When Ti8GeSb2 [C2/m] is calculated with DFT (r2SCAN), the per-atom electron population of the occupied Sb(5s) states is 1.5, the antimony 5s band centre (filled states only, Fermi level at zero) is -10.67 eV, the per-atom electron population of the occupied Sb(5p) states is 3.7 and the antimony 5p band centre (filled states only, Fermi level at zero) is -4.17 eV.